Calculated properties

S1 Sb1 Sc4 Te3 in Cm, monoclinic by SG4 (remark: doubtful: it includes the strain energy of another functional's geometry) → energy relative to the composition-weighted average of Sc4SbTe4 and Sc4SbS4 in their C2/m forms 14.28 meV atom⁻¹